Compound; Space group; Case; Method; Remark; Result
rhombohedral PbMg3Se2Te2; R3m; -; PET-MAD-S 1.6 (machine-learned potential); without LO-TO splitting; highest optical phonon frequency at Γ 288 cm^-1
orthorhombic ordered Na0.25Li0.75H; Pmmm; (100) plane strained biaxially by -1.5%; DFT (LDA); -; hole effective mass m_h* harmonically averaged over directions 0.605 mₑ
In2AlP2Sb; I4mm; -; DFT (LDA); -; mean atomic volume 22 Å^3/atom
hexagonal RuMoCN; P-6m2; 2 GPa; DFT-PBEsol; -; "a 2.861 angstrom; unit-cell parameter c 11.08 angstrom; crystal density 9.436 g/cm3; average nearest-neighbour interatomic distance 2.128 angstrom; shortest N–X distance (X in the first shell) 2.113 angstrom; longest N bond length in the first coordination shell 2.208 angstrom"